Simulation summary

amorphous HfO2 with a starting OH coverage of 6.7 nm⁻² and an adsorbed HF loading of 6.7 nm⁻², 1.20 nm² surface cell by r2SCAN+rVV10 (remark: a rebuilt layer, which a real surface needn't reach; one patch of a glass that a learned potential made) -> mean Bader charge of lifted surface O bonded to 1 H from the added atoms, before modification -1.28 e, mean Bader charge after the modification, lifted surface O bonded to 1 H of the added atoms -1.22 e